MACE-MPA-0+D3(BJ) (machine-learned potential) predicts that a 2D form of CdAg2P2S6 in C2/c, monoclinic (2-layer-thick film) has a cleavage energy of 0.44 J/m². GW (G0W0@r2SCAN) gives AlInO3(11-20) surface in R3c, rhombohedral (7.7 Å slab) a theoretical band gap of 4.18 eV. r2SCAN meta-GGA gives a neutral Si vacancy defect (Vac_Si) in Ga2Ba3Si2 in Immm, orthorhombic (35-site supercell) a mean outward shift of the defect site's first shell of neighbours of 0.041 Å and a largest shift of a host atom of 0.100 Å. r2SCAN+rVV10 gives I substituting for Cl (site 2 of 2) in Cu2SnCl6 in R3 (1 in 24) a substitution energy of 0.77 eV. In the lab, SnO2 (tetragonal, P42/mnm) shows a formation enthalpy of -580.7 kJ/mol (298 K). HSE06 hybrid DFT gives tin dioxide in Pnma, orthorhombic an energy of formation of -1.58 eV per atom. r2SCAN meta-GGA predicts that HgCd6Se7 in R3m, rhombohedral has a lattice constant a of 4.344 Å and a lattice constant c of 74.40 Å. r2SCAN meta-GGA gives Sc5SiSe4 in I4/m a density of states within about 0.4 eV of the Fermi level of 0.474 states/eV per atom. DFT-LDA predicts that ordered AlSb0.5As0.5 in Cmmm, orthorhombic (remark: doubtful: it includes the strain energy of another functional's geometry) has an energy of formation of -0.21 eV per atom.